Calculated properties

At the PET-MAD-S 1.6 (machine-learned potential) level, ZrPdIn2 [P4/mmm] shows a shear modulus (VRH average) of 42.74 GPa, a Hill-averaged Young's modulus of 112.8 GPa, an elastic constant C11 of 141.2 GPa, an elastic constant C12 of 78.51 GPa, an elastic constant C13 of 89.52 GPa and an elastic constant C33 of 137.8 GPa. According to PBEsol, monoclinic Cu2HgIn2S5 [Cm] has a shear modulus (VRH average) of 23.82 GPa, a Hill-averaged Young's modulus of 64.36 GPa, a Poisson's ratio νH in the Hill approximation of 0.351, a longitudinal wave speed cL in a polycrystal of 4.335 km/s, an isotropic aggregate VS of 2.079 km/s and a Debye temperature derived from elastic moduli of 249.8 K. At the PET-OMat-S (machine-learned potential) level, rhombohedral Ga7P4Sb3 [R3m] shows a shear modulus (VRH average) of 32.28 GPa, a Hill-averaged Young's modulus of 81.43 GPa, an elastic constant C11 of 102.3 GPa, an elastic constant C12 of 32.64 GPa, an elastic constant C13 of 32.06 GPa and an elastic constant C33 of 114.0 GPa. At the MACE-MPA-0 (machine-learned potential) level, hexagonal Hf4CuC2S [P-6m2] (remark: doubtful: the cell is unstable against strain in DFT) shows a shear modulus (VRH average) of 43.55 GPa, a Hill-averaged Young's modulus of 117.3 GPa, an elastic constant C11 of 273.3 GPa, an elastic constant C12 of 96.69 GPa, an elastic constant C13 of 75.31 GPa and an elastic constant C33 of 155.2 GPa. At the PBEsol level, Ag2CdSnSe2S2 [Pm] shows a shear modulus (VRH average) of 11.54 GPa, a Hill-averaged Young's modulus of 32.31 GPa, a highest Γ-point phonon frequency of the simulation cell of 291.6 cm-1, a mixing enthalpy with respect to Pm Ag2CdSnS4 and Pm Ag2CdSnSe4 of 9.706 meV atom⁻¹, a Poisson's ratio νH in the Hill approximation of 0.400 and a longitudinal wave speed cL in a polycrystal of 3.560 km/s. According to PET-MAD-S 1.6 (machine-learned potential), HfTaCu [I4mm] has a shear modulus (VRH average) of 33.01 GPa, a Hill-averaged Young's modulus of 91.95 GPa, an elastic constant C11 of 186.8 GPa, an elastic constant C12 of 100.9 GPa, an elastic constant C13 of 139.2 GPa and an elastic constant C33 of 151.0 GPa. At the PET-MAD-S 1.6 (machine-learned potential) level, tetragonal Cd2HgZnTe4 [P-4m2] shows a shear modulus (VRH average) of 15.27 GPa, a Hill-averaged Young's modulus of 40.69 GPa, an elastic constant C11 of 64.48 GPa, an elastic constant C12 of 21.65 GPa, an elastic constant C13 of 34.50 GPa and an elastic constant C33 of 54.42 GPa. According to PET-OMat-S (machine-learned potential), orthorhombic La4CdNiO4 [Cmmm] has a shear modulus (VRH average) of 21.26 GPa, a Hill-averaged Young's modulus of 56.32 GPa, a highest Γ-point phonon frequency of the simulation cell of 463.9 cm-1, a Poisson's ratio νH in the Hill approximation of 0.324, a longitudinal wave speed cL in a polycrystal of 3.703 km/s and an isotropic aggregate VS of 1.889 km/s. According to LDA, triclinic Se5S3 [P1] (remark: doubtful: it relaxed to a cell whose proportions differ from the given one's by over 8%) has a shear modulus (VRH average) of 8.90 GPa, a Hill-averaged Young's modulus of 23.18 GPa, a highest Γ-point phonon frequency of the simulation cell of 400.6 cm-1 and a Poisson's ratio νH in the Hill approximation of 0.303. According to PET-MAD-S 1.6+D3(BJ) (machine-learned potential), KGaSi [P63/mmc] has a shear modulus (VRH average) of 30.28 GPa, a Hill-averaged Young's modulus of 71.77 GPa, an elastic constant C11 of 120.5 GPa, an elastic constant C12 of 29.12 GPa, an elastic constant C13 of 8.08 GPa and an elastic constant C33 of 49.56 GPa. At the PET-MAD-S 1.6 (machine-learned potential) level, NaSrIrH6 [P3m1] shows a shear modulus (VRH average) of 15.61 GPa, a Hill-averaged Young's modulus of 39.78 GPa, an elastic constant C11 of 87.24 GPa, an elastic constant C12 of 20.00 GPa, an elastic constant C13 of 8.12 GPa and an elastic constant C33 of 40.01 GPa. According to PET-MAD-S 1.6 (machine-learned potential), tetragonal Ti3MoIn2 [P4/mmm] has a shear modulus (VRH average) of 46.40 GPa, a Hill-averaged Young's modulus of 121.2 GPa, an elastic constant C11 of 171.1 GPa, an elastic constant C12 of 77.75 GPa, an elastic constant C13 of 78.59 GPa and an elastic constant C33 of 134.0 GPa. According to PET-MAD-S 1.6 (machine-learned potential), rhombohedral Ca4N2BrI [R-3m] has a shear modulus (VRH average) of 39.10 GPa, a Hill-averaged Young's modulus of 94.95 GPa, an elastic constant C11 of 120.7 GPa, an elastic constant C12 of 35.32 GPa, an elastic constant C13 of 21.38 GPa and an elastic constant C33 of 104.1 GPa. According to MACE-MPA-0 (machine-learned potential), monoclinic K3GaP2O8 [C2/m] has a shear modulus (VRH average) of 35.82 GPa, a Hill-averaged Young's modulus of 90.99 GPa, a Poisson's ratio νH in the Hill approximation of 0.270, a longitudinal wave speed cL in a polycrystal of 5.913 km/s, an isotropic aggregate VS of 3.319 km/s and a Debye temperature derived from elastic moduli of 459.0 K. According to PBEsol, cubic Au2S [Pn-3m] has a shear modulus (VRH average) of 3.42 GPa, a Hill-averaged Young's modulus of 10.13 GPa, an elastic constant C11 of 85.40 GPa, an elastic constant C12 of 79.98 GPa and an elastic constant C44 of 4.00 GPa. At the PET-OMat-S (machine-learned potential) level, hexagonal SrNi2Zn3 [P6/mmm] shows a shear modulus (VRH average) of 36.14 GPa, a Hill-averaged Young's modulus of 93.84 GPa, an elastic constant C11 of 110.9 GPa, an elastic constant C12 of 44.93 GPa, an elastic constant C13 of 65.59 GPa and an elastic constant C33 of 137.2 GPa. At the BEEF-vdW level, In2Al2SbAs3 [P-4m2] shows a shear modulus (VRH average) of 26.67 GPa, a Hill-averaged Young's modulus of 67.97 GPa, an elastic constant C11 of 90.85 GPa, an elastic constant C12 of 24.64 GPa, an elastic constant C13 of 37.19 GPa and an elastic constant C33 of 72.53 GPa. According to PBEsol, tetragonal AgIn5S4Se4 [P-42m] has a shear modulus (VRH average) of 14.63 GPa, a Hill-averaged Young's modulus of 37.74 GPa, an elastic constant C11 of 45.24 GPa, an elastic constant C12 of 30.51 GPa, an elastic constant C13 of 21.69 GPa and an elastic constant C33 of 36.16 GPa. According to PET-MAD-S 1.6 (machine-learned potential), tetragonal LaRuRhAs2 [I-4m2] has a shear modulus (VRH average) of 36.71 GPa, a Hill-averaged Young's modulus of 96.95 GPa, an elastic constant C11 of 204.7 GPa, an elastic constant C12 of 83.26 GPa, an elastic constant C13 of 63.07 GPa and an elastic constant C33 of 82.44 GPa. At the PET-MAD-S 1.6 (machine-learned potential) level, monoclinic Ta2W2Ti [C2/m] shows a shear modulus (VRH average) of 55.04 GPa, a Hill-averaged Young's modulus of 148.2 GPa, a Poisson's ratio νH in the Hill approximation of 0.346, a longitudinal wave speed cL in a polycrystal of 3.911 km/s, an isotropic aggregate VS of 1.898 km/s and a Debye temperature derived from elastic moduli of 247.4 K. At the PBEsol level, trigonal In6P3BiSb2 [P3m1] shows a shear modulus (VRH average) of 21.34 GPa, a Hill-averaged Young's modulus of 55.97 GPa, an elastic constant C11 of 81.04 GPa, an elastic constant C12 of 35.53 GPa, an elastic constant C13 of 29.81 GPa and an elastic constant C33 of 92.38 GPa. According to EAM (force field), trigonal FeCo4Ni [P3m1] has a shear modulus (VRH average) of 60.00 GPa, a Hill-averaged Young's modulus of 161.4 GPa, an elastic constant C11 of 253.3 GPa, an elastic constant C12 of 158.0 GPa, an elastic constant C13 of 103.3 GPa and an elastic constant C33 of 323.4 GPa. According to PET-OMAD-S (machine-learned potential), Pt2Zn5Au [I4/mmm] has a shear modulus (VRH average) of 41.57 GPa, a Hill-averaged Young's modulus of 113.0 GPa, a highest Γ-point phonon frequency of the simulation cell of 196.6 cm-1, a mixing enthalpy with respect to P4/mmm PtAu3 and P4/mmm PtZn3 of -145.3 meV atom⁻¹, a Poisson's ratio νH in the Hill approximation of 0.359 and a longitudinal wave speed cL in a polycrystal of 3.784 km/s. According to MACE-MPA-0 (machine-learned potential), monoclinic Mo2WMn6Pt3 [C2/m] has a shear modulus (VRH average) of 83.04 GPa, a Hill-averaged Young's modulus of 215.2 GPa, a highest Γ-point phonon frequency of the simulation cell of 244.8 cm-1, a mixing enthalpy with respect to P4/mmm MoMn2Pt and P4/mmm WMn2Pt of 3.891 meV atom⁻¹, a Poisson's ratio νH in the Hill approximation of 0.296 and a longitudinal wave speed cL in a polycrystal of 4.742 km/s. According to PET-OMAD-S (machine-learned potential), La2SrSnO6 [R-3] has a shear modulus (VRH average) of 36.38 GPa, a Hill-averaged Young's modulus of 92.36 GPa, an elastic constant C11 of 139.2 GPa, an elastic constant C12 of 60.80 GPa, an elastic constant C13 of 28.20 GPa and an elastic constant C33 of 103.6 GPa. At the PET-OMat-S (machine-learned potential) level, trigonal Ba3Mg2Cu2As4 [P-3m1] shows a shear modulus (VRH average) of 32.97 GPa, a Hill-averaged Young's modulus of 80.79 GPa, an elastic constant C11 of 96.76 GPa, an elastic constant C12 of 28.69 GPa, an elastic constant C13 of 25.47 GPa and an elastic constant C33 of 88.79 GPa. At the SevenNet-l3i5 (machine-learned potential) level, orthorhombic Ta6Cr2MoCo3 [Immm] shows a shear modulus (VRH average) of 43.87 GPa, a Hill-averaged Young's modulus of 123.0 GPa, a Poisson's ratio νH in the Hill approximation of 0.403, a longitudinal wave speed cL in a polycrystal of 4.451 km/s, an isotropic aggregate VS of 1.798 km/s and a Debye temperature derived from elastic moduli of 246.3 K. According to PET-OMAD-S (machine-learned potential), SiO2 [I41/amd] has a shear modulus (VRH average) of 155.9 GPa, a Hill-averaged Young's modulus of 381.7 GPa, an elastic constant C11 of 495.8 GPa, an elastic constant C12 of 106.5 GPa, an elastic constant C13 of 135.8 GPa and an elastic constant C33 of 345.6 GPa. Experiment gives SiO2 (amorphous, vitreous) a shear modulus of 31 GPa (298 K). Experiment gives SiO2 (quartz, P3121) a Young's modulus of 76 GPa (single crystal, whisker, along whisker axis). According to PET-MAD-S 1.6 (machine-learned potential), CuInSTe [I212121] has a shear modulus (VRH average) of 20.74 GPa, a Hill-averaged Young's modulus of 55.53 GPa, a Poisson's ratio νH in the Hill approximation of 0.339, a longitudinal wave speed cL in a polycrystal of 3.927 km/s, an isotropic aggregate VS of 1.939 km/s and a Debye temperature derived from elastic moduli of 220.3 K. At the MACE-MPA-0 (machine-learned potential) level, orthorhombic Hf4N3O [Cmmm] shows a shear modulus (VRH average) of 97.20 GPa, a Hill-averaged Young's modulus of 258.8 GPa, a Poisson's ratio νH in the Hill approximation of 0.331, a longitudinal wave speed cL in a polycrystal of 5.317 km/s, an isotropic aggregate VS of 2.671 km/s and a Debye temperature derived from elastic moduli of 392.2 K. According to PET-OMat-S+D3(BJ) (machine-learned potential), rhombohedral BaMg2Sb2O8 [R-3] has a shear modulus (VRH average) of 37.60 GPa, a Hill-averaged Young's modulus of 91.33 GPa, an elastic constant C11 of 150.5 GPa, an elastic constant C12 of 57.22 GPa, an elastic constant C13 of 29.05 GPa and an elastic constant C33 of 45.54 GPa. According to PBEsol+D3, hexagonal CuCNTe [P6_3mc] has a shear modulus (VRH average) of 10.96 GPa, a Hill-averaged Young's modulus of 30.46 GPa, an elastic constant C11 of 50.76 GPa, an elastic constant C12 of 36.29 GPa and an elastic constant C13 of 29.79 GPa.